Calculated properties

MS0 run on CeO2, (111) slab, ca. 9 Å thick finished: calculated VBM–CBM gap = 2.18 eV
r2SCAN meta-GGA run on monoclinic Hf2Ti3VN6 (Pm, No. 6), neutral vanadium-on-Ti antisite (site 1 of 3), 24-atom simulation cell (remark: doubtful) finished: electronic density of states near the Fermi level (within about 0.4 eV) = 0.400 states/eV per atom, net spin magnetisation per cell = 4.999 μB, maximum local spin moment = 1.801 μB
r2SCAN meta-GGA run on Na2TlBiI6 (R3), neutral I vacancy (site 2 of 2), 30-atom cell finished: calculated maximum bandgap in the neighbourhood of the Fermi energy = 1.120 eV, calculated ε(lowest unoccupied) − ε(highest occupied) = 1.120 eV
r²SCAN+SOC run on monoclinic WAs2(0 1 0) slab (C2/m, No. 12), thickness t = 9.9 Å finished: calculated VBM–CBM gap = 0.00 eV
PET-OMat-S (machine-learned potential) run on orthorhombic InGa2Y3N6 (Amm2, No. 38) finished: formation energy per atom = -0.78 eV atom⁻¹
HSE06 hybrid DFT run on tetragonal KAuC2 (P4/mmm, No. 123) finished: calculated direct gap E_g,dir = 3.025 eV
rVV10+SOC run on orthorhombic UB2C(0 0 1) slab (Pmma, No. 51), thickness t = 8.1 Å finished: work function Φ = 4.64 eV
PET-OMat-S (machine-learned potential) run on tetragonal La2Rh2Pd(1 0 1) slab (P4/mbm, No. 127), thickness t = 5.1 Å finished: γ_surf = 0.87 J m⁻²
DFT-LDA run on NbW3Se7Te (P3m1), S substituting for Se (site 4 of 7), 1 in 21 finished: electronic density of states near the Fermi level (within about 0.4 eV) = 0.270 states/eV per atom
vdW-DF run on monoclinic Ge7S2Te5 (Cm, No. 8), Bi replacing Te (site 3 of 5), sublattice concentration 1/15 (remark: doubtful: it includes the strain energy of another functional's geometry) finished: substitution energy = 1.15 eV
SCAN+rVV10 run on RbCaF3 (P4/mbm), (100) surface, 12.5 Å film finished: E_vac − E_CBM = 1.28 eV
HSE06 hybrid DFT run on CaSnO3 (R-3), Sr substituting for Ca, 1 in 6 finished: substitution energy = 0.41 eV
r²SCAN+SOC run on cubic MgScRhPd(1 1 0) slab (F-43m, No. 216), thickness t = 4.5 Å finished: γ_surf = 1.41 J m⁻²
r2SCAN meta-GGA run on cubic Po(1 1 1) slab (Pm-3m, No. 221), thickness t = 11.4 Å (remark: doubtful) finished: work function Φ = 5.25 eV
r2SCAN meta-GGA run on monoclinic Ba2V2O7 (C2/m, No. 12) finished: V/N = 18.3 A^3/atom
GGA-PBEsol run on rhombohedral ScCu4P2 (R-3m, No. 166) finished: lowest ω_opt(Γ) (< 0 if imaginary) = 87.77 cm-1
HSE03 run on Ta2CN (Cmc21) finished: calculated VBM–CBM gap = 0.00 eV
GGA-PBEsol run on orthorhombic Ti2N2S(0 1 0) slab (Cmc21, No. 36), thickness t = 8.9 Å finished: E_vac − E_CBM = 3.76 eV
GGA-PBEsol run on Au2Zn3 (Fdd2), (100) surface, 4.6 Å film finished: γ_surf = 0.84 J m⁻²
vdW-DF-cx run on monoclinic Ti5AlSb2 (C2/c, No. 15), neutral Al vacancy, 32-atom simulation cell finished: electronic density of states near the Fermi level (within about 0.4 eV) = 1.083 states/eV per atom
PET-OMat-S (machine-learned potential) run on Cu3Au-type PtNi3, Si replacing Ni, sublattice concentration 1/24 finished: substitution energy = -1.38 eV
PET-MAD-S 1.6 (machine-learned potential) run on monoclinic PbCdSn2Se3S (Cm, No. 8) finished: Hill shear modulus = 16.13 GPa, Young's modulus E in the Hill approximation = 42.05 GPa, ω_max(Γ) of the simulation cell = 195.3 cm-1, VRH Poisson's ratio = 0.303, polycrystalline longitudinal elastic wave velocity v_l = 2.972 km s⁻¹, v_t (polycrystal) = 1.579 km s⁻¹
r2SCAN meta-GGA run on Rh2AgSn2, (100) film, about 11 Å thick (on the ordered crystal's own axes) finished: electronic density of states near the Fermi level (within about 0.2 eV) = 0.514 states/eV per atom
PET-OMat-S (machine-learned potential) run on hexagonal Ca6NiAs2 (P-62m, No. 189) finished: elastic stiffness constant C44 = 21.74 GPa, VRH Poisson's ratio = 0.277, polycrystalline longitudinal elastic wave velocity v_l = 4.549 km s⁻¹, v_t (polycrystal) = 2.526 km s⁻¹, Debye temperature (elastic) = 279.8 K